Calculated properties

- 5-fold site on the FeF3(01-12) surface, reaction Fe* + 3 F* + CH4(g) → Fe vacancy + FeF2(CH3)(g) + HF(g) at a top Fe atom (originally bonded to 5 F), 1.33 nm² surface cell: HSE06-D3(BJ)//r2SCAN+rVV10 (remark: r2SCAN+rVV10 missed its lab check on which materials etch) net reaction energy per atom removed 5.52 eV
- amorphous La2O3 with one added Ba atom, total charge +2, EF halfway between the band edges, sample mean over cells with the metal at each cell's lowest-energy site: r2SCAN+rVV10 on r2SCAN geometries (remark: not checked against measurements; a learned potential made the glass; the glass settled further in some cells) solution energy referenced to bulk Ba -3.09 eV, E_sol vs. isolated Ba atom -5.29 eV
- thermal ALD of CuAl2 on Al/Cu-terminated θ-CuAl2(101) from Cu(hfac)(cod), then AlH(CH3)2, doses: 10 Pa for 2 s then 100 Pa for 10 s, with 5 s purges, cod: 1,5-cyclooctadiene, hfac: hexafluoroacetylacetonate: a mean-field microkinetic model on r2SCAN+rVV10//rev-vdW-DF2 (worse than guessing on published processes) (remark: this model missed its lab check; the precursor already loosens a ligand as it lands; the model has no sink for the precursor's carbon, so any that stays limits growth; saturation is unsure, as dense layers rebuild the surface; the cycles deposit an excess of the co-reactant's metal, off the film's composition, with solid Al2O3 favoured; the co-reactant alone keeps depositing its own metal; not yet steady) net Al loading per cycle at T = 300 °C 1e+06 atoms/nm², net Cu loading per cycle at T = 300 °C 0.52 atoms/nm²
- acid-hydrolysis transition state for the Ga-N bond of GaCl2(H2O)-NHGa(OH)2(H2O) (GaN cluster) with H3O⁺ in water, 3 further explicit waters, etchant at 1 mol/L, hydrolysis; at this point: Ga-N breaks: ωB97M-V/SMD//B3LYP-D4 Ga-N Wiberg bond order (bond to the leaving group) 0.06, IAO atomic charge at the Ga centre 1.05 e, IAO charge on the leaving N -0.99 e
- reaction Pt(CH3)3(Cp)* → Pt(CH3)2(Cp)* + CH3* on Pt(111): optB88-vdW//rev-vdW-DF2 (remark: the same calculation in rev-vdW-DF2 missed its lab check) activation energy from the adsorbed reactant 1.45 eV, ETS relative to the gas-phase reactant 0.16 eV
- O interstitial near the amorphous ZrO2/amorphous Al2O3 interface, in a-Al2O3 2.7 Å from interface 1, nearest neighbours 1 Al + 1 O when q = +2, 2 Al + 1 Zr when q = -2: TASK (remark: one site in one model; not converged with the cell's size; its depth differs with its charge; the same calculation in HSE06 missed its lab check) (-1/-2) charge transition level above the a-ZrO2 VBM 0.99 eV
- α-cristobalite SiO2(101) with 4.9 single silanols per nm², O atom (in C8H24N4O3Ta; bonded to H and O) of the adsorbed product of the step O-Ta(NMe2)4* + O3 → O-Ta(NMe2)3(NMeCH2-OOOH)* (earlier: Ta(NMe2)5 binds at O-H and loses NMe2 as HNMe2), coverage 0.61 per nm²: r2SCAN on r2SCAN+rVV10 geometries (remark: the product may have lower forms; less sure, as electrons probably drifted into a level that the hole pulls down) final-state Bader charge of O, including the core-hole charge -0.45 e, core-hole-induced increase in the adsorbate's Bader electron count (overestimates CT) 0.08
- amorphous In-Ga-Zn oxide (In:Ga:Zn = 2:1:3), In atom (neighbours O at 2.07, 2.20, 2.25 and 2.36 Å; H at 1.76 Å; nearest metal In at 3.29 Å; 1.76 Å from the defect) at an O vacancy holding two H (charge 0; as two H on metals; the missing O was bonded to 3 In and 1 Zn; nearest metals In at 2.0 Å, Zn at 2.3 Å, In at 2.5 Å, In at 2.5 Å and Zn at 2.6 Å): r2SCAN ΔSCF (remark: not checked against measurements; a learned potential made the glass) In 3d BE shift vs. mean In BE of the defect-free film 0.28 eV